DFT results

Calculations on TaNbAsP (Cm, No. 8) (biaxial ε_∥ = -0.75%, (010) plane) with SevenNet-l3i5 (machine-learned potential) yield a strain energy of 1.511 meV atom⁻¹ and a mean in-plane normal stress in the tension-positive convention of -1.911 GPa.

Calculations on Cs4GaNbBr12 (R-3m, No. 166) (under uniaxial strain of +1% in the [1-100] direction, other dimensions fixed) with PET-OMAD-S (machine-learned potential) yield a strain energy of 0.222 meV atom⁻¹ and a uniaxial stress (tension positive) of 0.197 GPa.

Calculations on Cd4Se2STe (Pmm2, No. 25) (under uniaxial strain of +1.5% in the [100] direction) with Stillinger-Weber (force field) yield a strain energy of 1.382 meV atom⁻¹ and a uniaxial stress (tension positive) of 1.056 GPa.

With PBEsol, we obtain for AgInSe2 (P4/nmm) (-1.5% biaxial strain in the (001) plane) (remark: doubtful) a strain energy of 1.573 meV atom⁻¹.

With PBEsol, we obtain for a two-dimensional structure of Sb2SeTe2 (uniaxial strain of -0.5% parallel to the shortest primitive vector) a strain energy of 0.142 meV atom⁻¹ and a uniaxial stress (tension positive) of -0.283 N/m.

With PBEsol, we obtain for SiO2 (P2_13, No. 198) (under uniaxial strain of -2.4% in the [110] direction) a strain energy of 2.180 meV atom⁻¹ and a uniaxial stress (tension positive) of -1.403 GPa.

Calculations on GePtS2Se2 (P3m1, No. 156) (biaxial ε_∥ = -3%, (0001) plane) with PBE+D3(BJ) yield a strain energy of 18.42 meV atom⁻¹ and a mean in-plane normal stress in the tension-positive convention of -4.840 GPa.

With r2SCAN, we obtain for InGaO3 (R3c, No. 161) (under biaxial strain of +1.6% in the (0001) plane, other dimensions fixed) a strain energy of 8.655 meV atom⁻¹ and a mean in-plane normal stress in the tension-positive convention of 7.601 GPa.

Calculations on HfGe2SiO8 (P3, No. 143) (biaxial ε_∥ = +1.2%, (0001) plane) with PBE yield a strain energy of 0.360 meV atom⁻¹ and a mean in-plane normal stress in the tension-positive convention of 0.473 GPa.

Calculations on ZrPtSe4 (P2/m, No. 10) (under uniaxial strain of +1.5% in the [100] direction) with LDA yield a strain energy of 0.521 meV atom⁻¹ and a uniaxial stress (tension positive) of 0.529 GPa.

Calculations on HfMo3N4 (P2/m, No. 10) (biaxial ε_∥ = -3%, (001) plane) with MACE-MPA-0 (machine-learned potential) yield a strain energy of 38.53 meV atom⁻¹ and a mean in-plane normal stress in the tension-positive convention of -20.94 GPa.

With PBEsol, we obtain for cubic LaAlO3 (Pm-3m) (-1% uniaxial strain along [110]) a strain energy of 1.299 meV atom⁻¹ and a uniaxial stress (tension positive) of -3.656 GPa.

Calculations on TiN (under uniaxial strain of -3.6% in the [111] direction) with MEAM (force field) yield a strain energy of 14.16 meV atom⁻¹ and a uniaxial stress (tension positive) of -12.46 GPa.

Calculations on W2MoSi6 (C222, No. 21) (under uniaxial strain of +1.5% in the [100] direction, other dimensions fixed) with PBEsol yield a strain energy of 3.967 meV atom⁻¹ and a uniaxial stress (tension positive) of 6.330 GPa.

With r²SCAN+D3(BJ), we obtain for ZnC2S4 (P21/c) (-1.5% uniaxial strain along [001]) a strain energy of 0.398 meV atom⁻¹ and a uniaxial stress (tension positive) of -0.439 GPa.

Calculations on ZnSnN2 (R3m, No. 160) (under biaxial strain of +2.25% in the (11-20) plane, other dimensions fixed) with PBE yield a strain energy of 11.78 meV atom⁻¹ and a mean in-plane normal stress in the tension-positive convention of 5.832 GPa.

Calculations on PbSi5N8 (R-3m, No. 166) (under biaxial strain of +1.5% in the (0001) plane, other dimensions fixed) with PBE (remark: doubtful) yield a strain energy of 7.629 meV atom⁻¹.

Calculations on Ga3AlO6 (Cm, No. 8) (under uniaxial strain of -1% in the [001] direction) with GFN1-xTB (tight binding) yield a strain energy of 0.630 meV atom⁻¹ and a uniaxial stress (tension positive) of -1.827 GPa.

With LDA, we obtain for Bi6Te5Se (P3m1, No. 156) (biaxial ε_∥ = -1%, (0001) plane) (remark: doubtful: it includes the strain energy of another functional's geometry) a strain energy of 0.598 meV atom⁻¹.

Calculations on Co3GeSi2 (Cmmm, No. 65) (under biaxial strain of +2% in the (010) plane, other dimensions fixed) with PET-OMat-S (machine-learned potential) yield a strain energy of 10.45 meV atom⁻¹ and a mean in-plane normal stress in the tension-positive convention of 7.024 GPa.

Calculations on InGaSb2 (P3m1, No. 156) (strained +3% in shear between [11-20] and [1-100]) with LDA yield a strain energy of 2.083 meV atom⁻¹ and a σ_shear of 0.752 GPa.

Calculations on AgInAsCl (P3m1, No. 156) (biaxial ε_∥ = +2%, (0001) plane) with LDA yield a strain energy of 5.639 meV atom⁻¹ and a mean in-plane normal stress in the tension-positive convention of 1.669 GPa.

Calculations on Hg4ZnSe5 (R3m, No. 160) (under uniaxial strain of +2% in the [0001] direction, other dimensions fixed) with Stillinger-Weber (force field) yield a strain energy of 2.691 meV atom⁻¹ and a uniaxial stress (tension positive) of 1.602 GPa.

With PET-MAD-S 1.6 (machine-learned potential), we obtain for BaSrZr2O6 (P4/mmm, No. 123) (biaxial ε_∥ = +0.75%, (001) plane) a strain energy of 1.818 meV atom⁻¹ and a mean in-plane normal stress in the tension-positive convention of 2.614 GPa.